Calculations on C on Si's site next to In on Si's site in diamond cubic Si [Fd-3m] (charge -1, C3v symmetry, local vibrational mode: the 2nd highest of 2) with HSE06 at r2SCAN's lattice yield a harmonic vibrational frequency (64-site supercell, single k-point) of 552 cm⁻¹.